Calculated properties

Task: estimate the r2SCAN with HSE06 band edges result for the CdTe(001)–Ti₃AlC₂ interface (remark: this method failed its lab check).
Answer: Schottky barrier Φn 0.23 eV and Schottky barrier Φp 1.01 eV